DFT results

| formula | space group | method | result |
|---|---|---|---|
| ZrTiNb | I2_12_12_1 | r2SCAN | electrons per atom (filled shells, Zr 4d) 3.0; band centre from the Fermi level (filled shells, Zr 4d) -1.10 eV; electrons per atom (filled shells, Ti 3d) 2.8; band centre from the Fermi level (filled shells, Ti 3d) -1.07 eV; electrons per atom (filled shells, Nb 4d) 4.5; band centre from the Fermi level (filled shells, Nb 4d) -1.53 eV |
| YZrGa | I4/mmm | r2SCAN | plasma frequency 3.07 eV; rms Fermi velocity 3.33 ×10⁵ m/s; spin polarisation of current 17 % |